Computed values

With r2SCAN+U, we obtain for CrO4Rh (space group Cmmm) a N_3d(EF) of Cr in states/(eV·Cr atom) of 0.23, a N_4d(EF) of Rh in states/(eV·Rh atom) of 0.31 and a N_2p(EF) of O in states/(eV·O atom) of 0.15.